| Crystal | Space group | System | Method | Result |
|---|---|---|---|---|
| ScBiAl2O6 | No. 121 | - | LDA | calculated band gap 2.66 eV |
| NbMoCN | No. 156 | -2.4% isotropic strain within the (0001) plane | WC | calculated band gap 0.00 eV |
| CsCu4As3 | No. 123 | - | PET-OMat-S (machine-learned potential) | volume 21.1 Å³ per atom |
| SrCaF4 | R-3m | +3% biaxial strain in the (0001) plane | PBE | energy relative to the unstrained cell 8.325 meV/atom; mean in-plane stress, positive in tension 2.971 GPa |
| CoAuAs2S2 | No. 4 | +3% isotropic strain within the (010) plane | PBE | volume 17.9 Å³ per atom |
| In2SSeTe | No. 160 | - | LDA | formation energy -0.45 eV per atom |
| YSc2N3 | No. 164 | - | SevenNet-l3i5 (machine-learned potential) | lowest optical phonon at the zone centre (negative if imaginary) 86.74 cm⁻¹ |
| YSc4InN6 | No. 12 | +1.6% isotropic strain within the (001) plane | SevenNet-0 (machine-learned potential) | energy relative to the unstrained cell 6.977 meV/atom; mean in-plane stress, positive in tension 5.605 GPa |